Computed values

According to r2SCAN+rVV10, the reaction [C2H5O]* + MoO2Cl2 → Cl* + [C2H5O]MoO2Cl* at a full inhibitor layer of ethanol (bound by EtOH → C2H5O* + ½ H2; 6.7 per nm²), less one molecule per cell, on clean (110) surface of tungsten (in-plane cell area 1.48 nm²) (remark: not checked against measurements; the reference layer relaxed to a lower form; the top may be a constrained point on the way into the layer) has a transition-state energy (relative to the separated reactants) of -0.73 eV.